formula & symmetry & functional & result \\
\hline
GaRh$_5$Sc$_4$ & P4/mmm, tetragonal & r2SCAN & number of 3d electrons per scandium atom in filled states 1.8; occupied Sc 3d band centre relative to E$_F$ -2.74 eV; number of 4d electrons per rhodium atom in filled states 8.4; occupied Rh 4d band centre relative to E$_F$ -2.92 eV; number of 4s electrons per gallium atom in filled states 1.1; occupied Ga 4s band centre relative to E$_F$ -7.62 eV \\
MgO$_3$Zn$_2$ & P-3m1, trigonal & r2SCAN & number of 3d electrons per zinc atom in filled states 9.9; centroid of the occupied Zn 3d PDOS (E$_{VBM}$ = 0) -4.59 eV; number of 2p electrons per oxygen atom in filled states 5.4; centroid of the occupied O 2p PDOS (E$_{VBM}$ = 0) -2.74 eV \\
Ag$_2$Pd$_5$Zn & I4/mmm, tetragonal & r2SCAN & number of 4d electrons per palladium atom in filled states 9.4; occupied Pd 4d band centre relative to E$_F$ -2.31 eV; number of 4d electrons per silver atom in filled states 9.8; occupied Ag 4d band centre relative to E$_F$ -4.45 eV; number of 3d electrons per zinc atom in filled states 10; occupied Zn 3d band centre relative to E$_F$ -7.08 eV \\
Mn$_2$Se$_3$ & C2/m, monoclinic & r2SCAN & number of 3d electrons per manganese atom in filled states 5.3; occupied Mn 3d band centre relative to E$_F$ -3.69 eV; number of 4p electrons per selenium atom in filled states 4.7; occupied Se 4p band centre relative to E$_F$ -3.24 eV \\
NiTe$_5$V & Cmcm, orthorhombic & r²SCAN+rVV10 & number of 5p electrons per tellurium atom in filled states 4.2; occupied Te 5p band centre relative to E$_F$ -3.24 eV \\
Cd$_2$Dy & P6/mmm, hexagonal & r2SCAN & number of 5d electrons per dysprosium atom in filled states 2.6; occupied Dy 5d band centre relative to E$_F$ -1.74 eV; number of 4d electrons per cadmium atom in filled states 9.9; occupied Cd 4d band centre relative to E$_F$ -9.05 eV \\
Dy8CoGa3 & P63mc & r2SCAN & number of 4p electrons per gallium atom in filled states 2.5; centroid of the occupied Ga 4p PDOS (E$_{VBM}$ = 0) -1.81 eV \\
AlLa$_6$Te$_5$ & C2/m, monoclinic & r²SCAN+rVV10 & number of 5d electrons per lanthanum atom in filled states 2.1; occupied La 5d band centre relative to E$_F$ -2.64 eV; number of 4f electrons per lanthanum atom in filled states 0.2; occupied La 4f band centre relative to E$_F$ -2.02 eV; number of 3p electrons per aluminum atom in filled states 2.3; occupied Al 3p band centre relative to E$_F$ -0.87 eV \\
AgCZr$_3$ & Cmcm, orthorhombic & r2SCAN & number of 4d electrons per zirconium atom in filled states 3.0; occupied Zr 4d band centre relative to E$_F$ -1.92 eV; number of 4d electrons per silver atom in filled states 9.7; occupied Ag 4d band centre relative to E$_F$ -5.39 eV; number of 2p electrons per carbon atom in filled states 3.3; occupied C 2p band centre relative to E$_F$ -3.10 eV \\
CsCrOsO6 & P312 & r2SCAN & number of 5p electrons per cesium atom in filled states 5.9; centroid of the occupied Cs 5p PDOS (E$_{VBM}$ = 0) -7.07 eV; number of 3d electrons per chromium atom in filled states 4.0; centroid of the occupied Cr 3d PDOS (E$_{VBM}$ = 0) -2.71 eV; number of 5d electrons per osmium atom in filled states 4.8; centroid of the occupied Os 5d PDOS (E$_{VBM}$ = 0) -6.44 eV \\
Ba$_3$InO$_6$Rh & R-3c, rhombohedral & r2SCAN & number of 5p electrons per barium atom in filled states 5.8; centroid of the occupied Ba 5p PDOS (E$_{VBM}$ = 0) -11.83 eV; number of 5s electrons per indium atom in filled states 0.6; centroid of the occupied In 5s PDOS (E$_{VBM}$ = 0) -5.52 eV; number of 5p electrons per indium atom in filled states 0.8; centroid of the occupied In 5p PDOS (E$_{VBM}$ = 0) -3.64 eV \\
Co$_{12}$Mn$_5$Y$_2$ & R-3m, rhombohedral & r2SCAN & number of 4d electrons per yttrium atom in filled states 2.3; occupied Y 4d band centre relative to E$_F$ -2.47 eV; number of 3d electrons per manganese atom in filled states 5.8; occupied Mn 3d band centre relative to E$_F$ -2.33 eV; number of 3d electrons per cobalt atom in filled states 7.8; occupied Co 3d band centre relative to E$_F$ -2.60 eV \\
NbV2Al4 & I4/mmm & r2SCAN & number of 4d electrons per niobium atom in filled states 4.5; occupied Nb 4d band centre relative to E$_F$ -1.74 eV; number of 3d electrons per vanadium atom in filled states 4.0; occupied V 3d band centre relative to E$_F$ -1.73 eV; number of 3p electrons per aluminum atom in filled states 2.3; occupied Al 3p band centre relative to E$_F$ -3.30 eV \\
PdPtRhRu & P4mm, tetragonal & r2SCAN & number of 5d electrons per platinum atom in filled states 8.9; occupied Pt 5d band centre relative to E$_F$ -3.77 eV \\
Bi$_{10}$Te$_3$ & R-3m, rhombohedral & r²SCAN+rVV10 & number of 5p electrons per tellurium atom in filled states 4.3; occupied Te 5p band centre relative to E$_F$ -3.17 eV \\
CoTi$_2$ & Cmcm, orthorhombic & r2SCAN & number of 3d electrons per titanium atom in filled states 3.0; occupied Ti 3d band centre relative to E$_F$ -1.75 eV; number of 3d electrons per cobalt atom in filled states 7.8; occupied Co 3d band centre relative to E$_F$ -2.57 eV \\